Computed values

We ran r2SCAN+rVV10 on SnGeTe2 (R3m) and found that its density is 6.28 g/cm³, its energy above competing phases is 28 meV/atom and its cohesive energy is 3.28 eV/atom. When CeCdTl (P63/mmc) is calculated with r2SCAN, the density is 9.26 g/cm³, the energy above competing phases is 44 meV/atom, the cohesive energy is 2.77 eV/atom and the states at Fermi level is 0.53 per eV per atom. We ran r2SCAN on Pd8InGe2 (Immm) and found that its density is 10.77 g/cm³, its energy above competing phases is 33 meV/atom, its cohesive energy is 4.37 eV/atom and its states at Fermi level is 0.31 per eV per atom. We ran r2SCAN+rVV10 on CuPt-ordered GaAlAs2 and found that its density is 4.52 g/cm³, its energy above competing phases is 3 meV/atom and its cohesive energy is 3.75 eV/atom. We ran r2SCAN on YZr3Al8 (P3m1) and found that its density is 4.40 g/cm³, its energy above competing phases is 24 meV/atom, its cohesive energy is 4.74 eV/atom and its states at Fermi level is 0.40 per eV per atom. We ran r2SCAN+rVV10 on CdZnTe2 (I-42d) and found that its density is 5.77 g/cm³, its energy above competing phases is 4 meV/atom and its cohesive energy is 2.53 eV/atom. We ran r2SCAN on Pr2Ga2Ge (Immm) and found that its density is 6.85 g/cm³, its energy above competing phases is 224 meV/atom and its states at Fermi level is 0.45 per eV per atom. When Dy2TeSe2 (Immm) is calculated with r2SCAN+rVV10, the density is 6.44 g/cm³ and the energy above competing phases is 12 meV/atom. When K6PbSe4 (P6_3mc) is calculated with r2SCAN+rVV10, the density is 3.27 g/cm³, the energy above competing phases is 3 meV/atom and the cohesive energy is 2.96 eV/atom. We ran r2SCAN+U on CaAu2O4 (I4_1/amd) and found that its density is 6.99 g/cm³ and its energy above competing phases is 201 meV/atom. When Ba2Sb (I4/mmm) is calculated with r2SCAN+rVV10, the density is 5.15 g/cm³, the energy above competing phases is 22 meV/atom, the cohesive energy is 3.52 eV/atom and the states at Fermi level is 0.45 per eV per atom. In experiments on it, the density is 5.23 g/cm³ (La2Sb type, X-ray diffraction). We ran r2SCAN on Ti6O2N (P-31m) and found that its density is 5.08 g/cm³, its energy above competing phases is 23 meV/atom, its cohesive energy is 6.06 eV/atom and its states at Fermi level is 0.67 per eV per atom. When Y5ZnTe4 (I4/m) is calculated with r2SCAN, the density is 5.88 g/cm³, the energy above competing phases is 17 meV/atom, the cohesive energy is 4.46 eV/atom and the states at Fermi level is 0.32 per eV per atom. We ran r2SCAN on Ni3Zn5 (Cmmm) and found that its density is 8.64 g/cm³, its energy above competing phases is 33 meV/atom, its cohesive energy is 2.86 eV/atom and its states at Fermi level is 0.42 per eV per atom. When Mn4Fe2Ga3 (I4/mmm) is calculated with r2SCAN, the density is 7.36 g/cm³, the cohesive energy is 3.53 eV/atom and the states at Fermi level is 0.518 per eV per atom. We ran r2SCAN+rVV10 on Ca2GeS4 (Pnma) and found that its density is 2.67 g/cm³, its energy above competing phases is -21 meV/atom and its cohesive energy is 4.57 eV/atom. Experiment gives it a density of 2.66 g/cm³ (orthorhombic, calculated from X-ray cell). We ran r2SCAN on antifluorite Na2Te and found that its density is 2.99 g/cm³, its energy above competing phases is -217 meV/atom and its cohesive energy is 2.60 eV/atom. When Na2Te (Fm-3m) is measured, the density is 2.9 g/cm³ and the cohesive energy is 2.52 eV per atom (heats of formation). We ran r2SCAN on Cu2ZnSiSe3S (Cm) and found that its density is 5.02 g/cm³, its energy above competing phases is 9 meV/atom and its cohesive energy is 3.59 eV/atom. We ran r2SCAN on TaMo4 (I4/mmm) and found that its density is 11.67 g/cm³, its energy above competing phases is -2 meV/atom, its cohesive energy is 6.21 eV/atom and its states at Fermi level is 0.37 per eV per atom. We ran r2SCAN+rVV10 on cinnabar (HgS) and found that its density is 8.11 g/cm³, its energy above competing phases is -158 meV/atom and its cohesive energy is 2.15 eV/atom. In experiments on it, the density is 8.09 g/cm³ (cinnabar). In experiments on HgS (phase not stated), the cohesive energy is 391 kJ/mol (heats of formation). We ran r2SCAN on AlHf3N4 (Pm-3m) and found that its density is 11.51 g/cm³, its energy above competing phases is 298 meV/atom, its cohesive energy is 6.78 eV/atom and its states at Fermi level is 0.27 per eV per atom. When N3SO2F (Cc) is calculated with r2SCAN+rVV10, the density is 2.18 g/cm³, the energy above competing phases is 343 meV/atom and the cohesive energy is 3.94 eV/atom. When Mg2Ga5 (I4/mmm) is calculated with r2SCAN, the density is 5.10 g/cm³, the energy above competing phases is -12 meV/atom, the cohesive energy is 2.66 eV/atom and the states at Fermi level is 0.23 per eV per atom. We ran r2SCAN+rVV10 on La3CuGeSe7 (P6_3) and found that its density is 6.00 g/cm³, its energy above competing phases is -48 meV/atom and its cohesive energy is 4.96 eV/atom.